Calculated properties

Crystal	Space group	System	Functional	Result
NaAgSe	P4/nmm	(001) biaxial strain, ε = -0.75%	LDA	strain normal to the (001) plane 0.696 %
Ba4Mg3NiF16	Cm	-	r²SCAN	largest spin moment on one atom 1.770 μB
Li3Cr2Zn3	P4mm	(001) biaxial strain, ε = +1%	PBE	volume 16 Å³ per atom
Mn6SbFeO12	Cm	-	PBE+U	net moment 1.4 μB per atom